Within r²SCAN, Si: silicon with 1 B and 1 P added, and 4 Si removed, structure a7f9a9 is found to have an E − E_initial of -0.84 eV.